Calculated properties

ilmenite-type ZnSiO₃ (space group R3̄, #148), sodium-for-zinc substitution, 1 in 8
functional: MGGAC
calculated largest E_g near the Fermi energy: 5.144 eV
calculated HOMO-LUMO gap: 0.000 eV

Rb₂PoCl₆ (space group I4/m, #87), tellurium-for-polonium substitution, 1 in 4
functional: DD-r2SCANH
calculated largest E_g near the Fermi energy: 4.889 eV
calculated HOMO-LUMO gap: 4.889 eV